Simulation summary

compound  symmetry  system  method  result
trigonal CaBi2O6  P-31m, #162  -  mBJ  hole effective mass (harmonic mean over directions) 5.057 m_0
monoclinic Ag2Al2S3Te  C2, #5  under uniaxial strain of +1.6% in the [001] direction  GGA-PBEsol  hole effective mass (harmonic mean over directions) 0.432 m_0; E_strain 0.662 meV/atom; σ (uniaxial, tension positive) 0.604 GPa